Within HSE, DyTaON2 (Pna2_1) (remark: 4f levels left out) is found to have a calculated least direct gap of 2.55 eV.
LuPaO4 (R-3m) was studied in r²SCAN, where its net moment equals 0.00 μB per atom.
Within r²SCAN, Na2Ni2Co3AlO12 (P31m) is found to have a bulk modulus of 78 GPa.
Within r2SCAN+rVV10, Nb2NiSe6 (C2/m) is found to have a density of 6.18 g/cm³, a cohesive energy of 4.56 eV/atom and a states at Fermi level of 0.512 per eV per atom.
a tristrontium aluminate(11-26) slab (R-3c) was studied in r²SCAN, where its surface energy equals 1.31 J/m².
Cu3TiTe3I (R3m) (temperature: 300) was studied in Boltzmann equation in PET-MAD, on a structure that the potential relaxed and DFT didn't, where its share of the lattice thermal conductivity that is tunnelling between modes at 300 K by the Boltzmann equation in a learned potential equals 1.45 %, its share of the heat-carrying phonons' scattering that is by four-phonon collisions at 300 K by the Boltzmann equation in a learned potential equals 16.4 %, its free path beyond which half of the heat is carried at 300 K by the Boltzmann equation in a learned potential equals 104.9 nm, its lattice thermal conductivity along a at 300 K by the Boltzmann equation in a learned potential equals 3.07 W/(m K), its lattice thermal conductivity along b at 300 K by the Boltzmann equation in a learned potential equals 3.07 W/(m K) and its lattice thermal conductivity along c at 300 K by the Boltzmann equation in a learned potential equals 3.80 W/(m K).
Within HSE, zinc tin nitride (P3m1) is found to have a net moment of 0.00 μB per atom.
Within G₀W₀@r2SCAN, LiZrSe2 (I4_1/amd) (start: r²SCAN) is found to have a quasiparticle weight Z at the Fermi level by G0W0 from r2SCAN of 0.66, a narrowing of the bands at the Fermi level by G0W0 from r2SCAN of 3 % and an occupied bandwidth by G0W0 from r2SCAN of 1.00 eV.
Within r2SCAN+rVV10, In7As5S3 (Cm) is found to have a bulk modulus of 36 GPa.
Within HSE06, on the structure from r2SCAN+U, La2Cu2O5 (Pbam) is found to have an electronic permittivity of 5.29.
NiHf3Se6 (P63cm) was studied in r2SCAN+rVV10, where its density equals 7.94 g/cm³, its energy above competing phases equals 41 meV/atom and its cohesive energy equals 5.47 eV/atom.
BiRhTe (P2_13) (temperature: 600, bands: hse06, carriers: electrons, doping: 19) was studied in strained cells' levels (r2SCAN, without spin-orbit coupling), where its electrons' deformation potential equals 2.4 eV.
Within r²SCAN, the (102) surface of WRuB4 (Pmma) is found to have a work function of 4.79 eV.
Within r2SCAN+rVV10, a (0001) slab of brucite (MDH) is found to have a surface energy of 0.30 J/m².
Within r2SCAN+rVV10, the (010) surface of Sn2TeSe (P21/c) is found to have a surface energy of 0.25 J/m².
MgBeSi2C3 (P6_3/mmc) was studied in r2SCANh, where its calculated band gap equals 2.45 eV.
aluminium trichloride (I4_132) was studied in r²SCAN, where its net moment equals 0.00 μB per atom.
Within r²SCAN, Lu2PdSi3 (Pmma) is found to have a density of 8.16 g/cm³, an energy above competing phases of -29 meV/atom, a cohesive energy of 5.32 eV/atom and a states at Fermi level of 0.33 per eV per atom.
Hg2ZnCl4 (Pnma) was studied in r2SCAN+rVV10, where its net moment equals 0.00 μB per atom.
ordered In0.5Al1.5O3 (Pna2_1) was studied in r²SCAN, where its density-of-states mass of the electrons equals 0.37 mₑ, its density-of-states mass of the holes equals 12.90 mₑ, its electrons' least distance to the next band, among the states near their edge equals 1.70 eV, its electron mass in the lightest direction equals 0.37 mₑ, its electron mass in the heaviest direction equals 0.39 mₑ and its distance from the electrons' edge to the other spin's equals 0.00 eV.
Within isotropic Eliashberg theory in r2SCAN, TiV3C4 (R-3m) (spin-orbit: if heavy) is found to have a superconducting temperature by isotropic Eliashberg theory of 15.2 K.
Within r²SCAN, SrFe2S3 (Pmc2_1) is found to have an energy of formation of -1.15 eV per atom.
Within r2SCAN, for the best-conducting or the mean polarisation, MgSc6S8 (Fm-3m) is found to have an energy of the lowest plasmon for the best-conducting or the mean polarisation of 2.05 eV.
LiCo4GaO8 (P2_13) was studied in r2SCAN+U, where its shear modulus equals 88 GPa and its Young's modulus equals 230 GPa.
ZnAl3SiN5 (Cm) was studied in r²SCAN (remark: without LO-TO splitting), where its top optical phonon equals 961 cm⁻¹.
Within r2SCANh, AgCuZnSiTe4 (Pc) is found to have a volume of 28.1 Å³ per atom.
Be2GeSiN4 (I-4) was studied in r²SCAN, where its density equals 4.13 g/cm³, its energy above competing phases equals 7 meV/atom and its cohesive energy equals 5.47 eV/atom.
CsTlZrSe3 (P2_1/c) (temperature: 300) was studied in Boltzmann equation in PET-MAD, on a structure that the potential relaxed and DFT didn't, where its mean lattice thermal conductivity at 300 K by the Boltzmann equation in a learned potential equals 0.46 W/(m K), its lattice thermal conductivity in its best direction at 300 K by the Boltzmann equation in a learned potential equals 0.98 W/(m K), its lattice thermal conductivity in its worst direction at 300 K by the Boltzmann equation in a learned potential equals 0.20 W/(m K), its ratio of the best direction's lattice thermal conductivity to the worst's at 300 K by the Boltzmann equation in a learned potential equals 4.88, its mean lattice thermal conductivity with one isotope of each element at 300 K by the Boltzmann equation in a learned potential equals 0.47 W/(m K) and its mean width of the phonons, as a share of their frequency, at 300 K by the Boltzmann equation in a learned potential equals 7.30 %.
SiTeO4 (P2_1/m) was studied in r2SCAN+D4, where its static permittivity equals 11.1.
Ag3Au2In (Pmmm) was studied in r2SCAN, from the Fermi surface, where its mean plasma frequency equals 7.74 eV.
Within r²SCAN, VMn2Co3Ge3 (Amm2) is found to have a volume of 13.1 Å³ per atom.
Within r²SCAN, Cd4OS3 (Pmn2_1) is found to have a density of 5.14 g/cm³, an energy above competing phases of 37 meV/atom and a cohesive energy of 2.87 eV/atom.